First-principles data

SnSiGe4N8 (space group C2/m)
functional: HSE06@PBE
calculated band gap: 2.71 eV

D03 LaMg3
functional: DFT-LDA
calculated band gap: 0.00 eV
lab value: band gap 0 eV (a metal, no gap)

TaNbP2 (space group Imm2), (010) surface, 5.0 Å film
functional: DFT (r2SCAN)
calculated band gap: 0.00 eV

cesium iodide(001) surface (space group #225), 11.5 Å film
functional: HSE06@PBE
calculated band gap: 4.86 eV
lab value: bulk CsI (B2 (CsCl-type), Pm-3m): band gap 6.3 eV

ordered Hf0.5Zr0.5GeO4 (space group #6)
functional: HSEsol
calculated band gap: 5.49 eV

ZrNbCN(110) surface (space group #123), 9.0 Å film
functional: DFT (r2SCAN)
calculated band gap: 0.00 eV

B1 yttrium monoselenide
functional: optB86b-vdW
calculated band gap: 0.00 eV
lab value: band gap 0 eV (a metal, no gap)

Ge2N2O, (110) thin film, about 9 Å thick
functional: HSEsol
calculated band gap: 2.93 eV

AlGa2As2Sb(100) surface (space group #119), 8.4 Å film
functional: DFT (PBE)
calculated band gap: 0.82 eV

ordered Zr0.5Hf0.5Si(010) surface (space group #11), 7.5 Å film
functional: DFT (r2SCAN)
calculated band gap: 0.00 eV

In2CaP2 (space group #194)
functional: HSE06@PBE
calculated band gap: 1.18 eV

ordered GeSb2Se1.5Te2.5 (space group #8), two-dimensional (2D) nanosheet, 1 layer
functional: HSE06@PBE
calculated band gap: 0.58 eV

HfSSe, two-dimensional (2D) nanosheet
functional: DFT-LDA
calculated band gap: 0.77 eV

ordered In0.25Ga0.25Al0.5N(010) surface (space group #8), 6.4 Å film
functional: HSE06@PBE
calculated band gap: 2.76 eV

rutile titanium dioxide
functional: hybrid DFT (HSE06)
calculated band gap: 3.26 eV
lab value: band gap 3.0 eV (rutile, bulk)

monoclinic sodium hydroxide(010) surface, 6.7 Å film
functional: DFT-LDA
calculated band gap: 2.64 eV